Calculations on Ni5Mn (#65) with r²SCAN yield a modulus of rigidity (G) of 100 GPa and an elastic modulus of 256 GPa.

With r2SCAN+rVV10, we obtain for Zn5Te4Se (#156) a modulus of rigidity (G) of 25 GPa and an elastic modulus of 65 GPa.

Calculations on Al3Y5C4 (#127) with r2SCAN+rVV10 yield a modulus of rigidity (G) of 79 GPa and an elastic modulus of 191 GPa.

With PBEsol, we obtain for Co4Fe3Si (#139) a modulus of rigidity (G) of 93 GPa and an elastic modulus of 246 GPa.